DFT results

* a-Al₂O₃ on monolayer MoS₂, Al atom (bonded to 1 F at 1.66 Å and 3 O at 1.74 to 1.81 Å; bonded to the added F; 1.9 Å into the amorphous Al2O3 from the interface) at an O dangling bond (backed by one Al) with F in place of the O (charge 0; 0.8 Å into the amorphous Al2O3 from the interface) in a stack: r2SCAN ΔSCF on HSE06+D3(BJ) geometries (remark: atoms' shifts narrowly missed their lab check; one small model of the interface; the frozen core made Al's shifts 12% off in test molecules) core-level Al 2p binding-energy shift (relative to the mean line inside the amorphous Al2O3 without the defect) 0.84 eV
* α-quartz SiO2 (space group P3221), Al on Si's site next to F on O's site, charge 0, atom: Al with 3 O at 1.68 to 1.70 Å and 1 F at 1.89 Å, part of the defect: HSE06 ΔSCF on r2SCAN geometries (remark: such values missed their lab check, which had only other elements) core-level Al 2p binding-energy shift (relative to Al on Si's site at charge -1) 2.19 eV
* Al2O3 on Ga-terminated GaAs(001), Al atom (bonded to 5 O at 1.81 to 1.96 Å; 6.6 Å into the amorphous Al2O3 from the interface) in a stack: PBEsol ΔSCF on HSE06 geometries (remark: atoms' shifts narrowly missed their lab check; one small model of the interface; the frozen core made Al's shifts 12% off in test molecules) core-level Al 2p binding-energy shift (relative to the mean line inside the amorphous Al2O3) 0.36 eV, initial-state part of the Al 2p shift (relative to the mean line inside the amorphous Al2O3) 0.35 eV, final-state (screening) part of the Al 2p shift (relative to the mean line inside the amorphous Al2O3) 0.01 eV
* bilayer of a-Al₂O₃ on top of a-InGaZn₄O₇, Al atom (bonded to 5 O at 1.80 to 2.10 Å; 4.1 Å from the defect's centre; 3.1 Å into the amorphous Al2O3 from the interface) at an O vacancy with added 2 H (charge +4; 0.3 Å into the amorphous InGaZn4O7 from the interface) in a stack: r2SCAN ΔSCF on HSE06 geometries (remark: atoms' shifts narrowly missed their lab check; one small model of the interface; includes a wider rearrangement of the stack; atoms move off their sites; the passivant doesn't stay bonded at the defect; the frozen core made Al's shifts 12% off in test molecules) core-level Al 2p binding-energy shift (relative to the mean line inside the amorphous Al2O3 without the defect) 1.96 eV
* alpha-Al2O3 (space group R-3c), Cu on Al's site, charge -2, atom: Al with 6 O at 1.86 to 1.96 Å, 3.0 Å from the defect: PBEsol ΔSCF on r2SCAN geometries (remark: such values missed their lab check, which had only other elements) core-level Al 2p binding-energy shift (relative to the perfect crystal) -1.24 eV
* AlN, Al monovacancy adjacent to H in an interstitial position (V_{Al}–Hᵢ), charge -2, atom: Al with 4 N at 1.79 to 1.91 Å, 3.1 Å from the defect: r2SCAN ΔSCF (remark: such values missed their lab check, which had only other elements) core-level Al 2p binding-energy shift (relative to the perfect crystal) -1.37 eV, initial-state part of the Al 2p shift (relative to the perfect crystal) -1.36 eV, final-state (screening) part of the Al 2p shift (relative to the perfect crystal) -0.01 eV
* β-Si₃N₄ (space group P6₃/m), substitutional Al impurity at the Si site adjacent to a substitutional C impurity at the Si site (Al_{Si}–C_{Si}), charge -1, atom: Al with 4 N at 1.83 to 1.86 Å, part of the defect: r2SCAN ΔSCF (remark: such values missed their lab check, which had only other elements) core-level Al 2p binding-energy shift (relative to Al on Si's site at charge -1) 0.14 eV, initial-state part of the Al 2p shift (relative to Al on Si's site at charge -1) 0.15 eV, final-state (screening) part of the Al 2p shift (relative to Al on Si's site at charge -1) -0.01 eV
* bilayer of a-Al₂O₃ on top of a-SiO₂, Al atom (bonded to 1 H at 1.62 Å and 4 O at 1.74 to 1.94 Å; bonded to the added H; 1.2 Å into the amorphous Al2O3 from the interface) at interstitial H (charge -1; 0.5 Å into the amorphous Al2O3 from the interface) in a stack: PBEsol ΔSCF on HSE06 geometries (remark: atoms' shifts narrowly missed their lab check; one small model of the interface; includes a wider rearrangement of the stack; the frozen core made Al's shifts 12% off in test molecules) core-level Al 2p binding-energy shift (relative to the same atom without the defect) -1.00 eV, initial-state part of the Al 2p shift (relative to the same atom without the defect) -0.71 eV, final-state (screening) part of the Al 2p shift (relative to the same atom without the defect) -0.29 eV